Computed values

Calculations on Cd2Hg3STe4 in Cm (-1.6% uniaxial strain along [010]) with N12 yield an energy relative to the unstrained cell of 1.212 meV/atom and a uniaxial stress, positive in tension of -0.675 GPa.
With r2SCAN, we obtain for Sc3AlN4 in R-3m, rhombohedral (biaxial ε∥ = +2%, (0001) plane) an energy relative to the unstrained cell of 13.21 meV/atom and a mean in-plane stress, positive in tension of 9.955 GPa.
Calculations on β-GaSe in P63/mmc (+0.75% uniaxial strain along [1-100]) with LDA yield an energy relative to the unstrained cell of 0.318 meV/atom and a uniaxial stress, positive in tension of 0.685 GPa.
Calculations on gold(I) sulfide in Pn-3m, cubic (uniaxial strain ∥ [111]: +0.8%) with CHGNet 0.3.0 (machine-learned potential) yield an energy relative to the unstrained cell of 0.012 meV/atom and a uniaxial stress, positive in tension of -0.053 GPa.
Calculations on NaGeSb in P63mc, hexagonal (biaxial ε∥ = +2%, (0001) plane) with PBEsol yield an energy relative to the unstrained cell of 4.531 meV/atom and a mean in-plane stress, positive in tension of 1.319 GPa.
Calculations on alpha-magnesium sesquicarbide (-3.6% equibiaxial strain in (001), other strain components zero) with PBEsol yield an energy relative to the unstrained cell of 26.85 meV/atom and a mean in-plane stress, positive in tension of -10.11 GPa.
Calculations on cubic double perovskite strontium aluminum niobate (biaxial ε∥ = +2%, (111) plane) with PET-OMAD-S (machine-learned potential) yield an energy relative to the unstrained cell of 10.20 meV/atom and a mean in-plane stress, positive in tension of 6.812 GPa.
With mBEEF, we obtain for FrBiBr6 in R-3 (+1.5% biaxial strain in the (11-20) plane) an energy relative to the unstrained cell of 0.450 meV/atom and a mean in-plane stress, positive in tension of 0.224 GPa.